{"formula": "Pd-Pt-Cu compound Pd3PtCu4", "sg": "P4/mmm", "case": "P4/mmm ordering, 33% unlike pairs", "xc": "OFR2", "remark": "doubtful: it includes the strain energy of another functional's geometry", "energy relative to the ordered Im-3m structure [meV atom⁻¹]": 4.926}